Simulation summary

formula, space group, functional, result
Bi2Mn2O3Se2, I4/mmm, r2SCAN meta-GGA, net magnetization 0.0 μ_B/atom
CrO, P4/mmm, r2SCAN meta-GGA, calculated bandgap energy 1.4 eV
tetragonal BaSr2GaO4F, I4/mcm, r2SCAN meta-GGA, cell volume per atom 15 Å³ per atom
Heusler Fe2TiSn, Fm-3m, r2SCAN meta-GGA, maximum magnetic moment on an individual atom 2.19 μ_B; magnetization 0.00 T; absolute spin polarisation at the Fermi level 0.0 %